{"compound": "the 180° domain wall on (010) in polar orthorhombic (Pca21) HfO2", "system": "with the tetragonal pattern kept and the polar layers in register, strained across the polar axis by 0% along a and +3% along b", "method": "r²SCAN+rVV10", "remark": "not checked against measurements", "computed band-gap energy (of a single domain, on the supercell's k-mesh) [eV]": 4.90, "computed band-gap energy (with the walls, on the supercell's k-mesh) [eV]": 4.71, "valence band edge relative to the single-domain value [eV]": 0.20, "conduction band offset relative to a single domain [eV]": 0.01}
{"compound": "regular Si-O bond near the interface of nitrided SiO2 on 4H-SiC(11-20)", "system": "0.7 Å into the amorphous SiO2 from interface 1, total charge 0, reaction: Si-O + HF → Si-F + H-O", "method": "RPBE", "remark": "one path at one site in one model; an end point may not be fully relaxed; not checked against measurements", "activation barrier in the forward direction [eV]": 1.05, "reverse energy barrier [eV]": 0.12, "reaction energy [eV]": 0.94}